## AgGaGeS4 [I-4], no spin
r²SCAN results
atomic volume: 23 Å^3/atom

## SrCaPb6 [P4/mmm], (100) surface
r²SCAN results
surface energy γ: 0.5 J/m2

## Cs2Ba(SeO3)2 [R-3m, rhombohedral]
r²SCAN results
E_f: -1.8 eV/atom

## Ruddlesden-Popper Sr3Fe2O6, (101) face
r²SCAN+U results
surface energy γ: 0.9 J/m2

## LiScSb [P4/nmm, tetragonal]
the relaxation of a second structure type (r²SCAN) results
theoretical Kohn–Sham gap of the half-Heusler phase: 0.00 eV

## Pr2SiP [Cmcm, orthorhombic]
r²SCAN results
atomic volume: 26 Å^3/atom

## BaSn3S4 [Pm, monoclinic]
AFQMC on cohesion (against r²SCAN+rVV10) results
AFQMC correction to E_coh: -0.10 eV/atom

## HfVW [Imma], (121) surface
r²SCAN results
workfunction: 3.9 eV